PBE predicts that HfZr5N6 in P-6m2 has a unit-cell parameter a of 3.185 Å, a unit-cell parameter c of 16.47 Å, a ρ of 8.246 g/cm³, a mean NN distance of 2.290 Å, a minimum distance from N to its nearest neighbors of 2.276 Å and a maximum distance from N to its first-shell neighbors of 2.307 Å.
PBEsol gives AlCu₂Ag₂ in I4mm (-0.8% (001) biaxial strain) a unit-cell parameter a of 2.957 Å, a unit-cell parameter c of 16.14 Å, a ρ of 8.701 g/cm³, a mean NN distance of 2.568 Å, a minimum distance from Ag to its nearest neighbors of 2.655 Å and a maximum distance from Ag to its first-shell neighbors of 3.145 Å.
PBE predicts that Ge₃Si₃N₈ in P6̄ (+1.5% (0001) biaxial strain) has a unit-cell parameter a of 8.004 Å, a unit-cell parameter c of 2.998 Å, a ρ of 4.135 g/cm³, a mean NN distance of 1.788 Å, a minimum distance from N to its nearest neighbors of 1.759 Å and a maximum distance from N to its first-shell neighbors of 1.890 Å.
PBE gives stannite SnMnCu₂S₄ in I4̄2m a unit-cell parameter a of 5.513 Å, a unit-cell parameter c of 10.89 Å, a ρ of 4.303 g/cm³ and a mean NN distance of 2.350 Å. When it is measured, a = 5.49, c = 10.72 Å (stannite, 300 K) and the density is 4.38 g/cm³ (tetragonal).
PBE gives B20 CoSi in P213 a unit-cell parameter a of 4.431 Å, a ρ of 6.645 g/cm³ and a mean NN distance of 2.316 Å. As measured, it has a = 4.444 Å (cubic) and a density of 6.6 g/cm³ (cubic).
PBEsol predicts that PbAuNd in P6₃mc has a unit-cell parameter a of 4.792 Å, a unit-cell parameter c of 7.661 Å, a ρ of 11.96 g/cm³, a mean NN distance of 2.942 Å and a minimum pair distance r_min around Au sites of 2.857 Å.
PBE predicts that Zn₅Mg₃O₈ in Pm (+1% (001) biaxial strain) has a unit-cell parameter a of 5.638 Å, a unit-cell parameter b of 6.645 Å, a unit-cell parameter c of 5.527 Å, a ρ of 4.232 g/cm³, a mean NN distance of 1.975 Å and a minimum distance from Mg to its nearest neighbors of 1.969 Å.
PBEsol predicts that RuSe₂ in Pnnm (-1.6% uniaxial strain parallel to [010]) has a unit-cell parameter a of 4.865 Å, a unit-cell parameter b of 5.843 Å, a unit-cell parameter c of 3.758 Å, a ρ of 8.053 g/cm³, a mean NN distance of 2.419 Å and a minimum distance from Ru to its nearest neighbors of 2.419 Å. In experiments on unstrained RuSe2 (pyrite, Pa-3), the density is 8.25 g/cm³.
PBEsol gives Pt₂GeSi in Pmn2₁ a unit-cell parameter a of 3.626 Å, a unit-cell parameter b of 5.707 Å, a unit-cell parameter c of 6.015 Å, a ρ of 13.10 g/cm³, a mean NN distance of 2.461 Å and a minimum distance from Pt to its nearest neighbors of 2.424 Å.
PBEsol predicts that AlGaB₂N₄ in P3m1 has a unit-cell parameter a of 2.855 Å, a unit-cell parameter c of 18.95 Å, a ρ of 4.328 g/cm³, a mean NN distance of 1.674 Å, a minimum distance from Al to its nearest neighbors of 1.805 Å and a maximum distance from Al to its first-shell neighbors of 1.891 Å.
PBEsol gives NbVO₄ in Cmmm (under an applied pressure of 16 GPa) a unit-cell parameter a of 6.449 Å, a unit-cell parameter b of 6.528 Å, a unit-cell parameter c of 2.890 Å, a ρ of 5.674 g/cm³, a mean NN distance of 1.919 Å and a minimum distance from V to its nearest neighbors of 1.904 Å.
PBEsol gives TiZrPb₂O₆ in I4mm (-1.5% (001) biaxial strain) a unit-cell parameter a of 5.584 Å, a unit-cell parameter c of 8.521 Å, a ρ of 8.120 g/cm³, a mean NN distance of 2.034 Å, a minimum distance from Zr to its nearest neighbors of 1.938 Å and a maximum distance from Zr to its first-shell neighbors of 2.465 Å.
r²SCAN+rVV10 predicts that SnCdZnO₃ in P4mm has a unit-cell parameter a of 3.990 Å, a unit-cell parameter c of 11.65 Å, a ρ of 6.167 g/cm³ and a mean NN distance of 2.127 Å.
PBEsol gives W₂GeSiO₈ in P3m1 a unit-cell parameter a of 5.466 Å, a unit-cell parameter c of 10.18 Å, a ρ of 3.759 g/cm³ and a mean NN distance of 1.737 Å.
PBE predicts that ZnIn2Te4 in I-4 has a unit-cell parameter a of 6.249 Å, a unit-cell parameter c of 12.62 Å, a ρ of 5.428 g/cm³, a mean NN distance of 2.742 Å, a minimum distance from Te to its nearest neighbors of 2.699 Å and a maximum distance from Te to its first-shell neighbors of 2.852 Å. Experiment gives it a = 6.122, c = 12.24 Å (defect chalcopyrite, 298 K) and a density of 5.83 g/cm³ (defect chalcopyrite).
PBE predicts that Ti₂ZrHfO₈ in I4̄ has a unit-cell parameter a of 4.984 Å, a unit-cell parameter c of 10.53 Å, a ρ of 6.264 g/cm³, a mean NN distance of 1.907 Å, a minimum distance from Hf to its nearest neighbors of 2.139 Å and a maximum distance from Hf to its first-shell neighbors of 2.268 Å.